* CuPtO4 in P21/c, No. 14: r²SCAN formation energy -0.5 eV/atom
* TlCdCo2Cl8 in P-1, No. 2: r²SCAN+U+rVV10 band centre from the valence band top (filled shells, Co 3d) -3.48 eV, electrons per atom (filled shells, Cl 3p) 5.5, band centre from the valence band top (filled shells, Cl 3p) -1.92 eV
* Sc3NiIn5 in P-62m, No. 189: r²SCAN states at the Fermi level 0.36 per eV per atom
* LaCoSi3 in Cmmm, No. 65: r²SCAN resistivity times mean free path along worst axis 33.8 ×10⁻¹⁶ Ω m²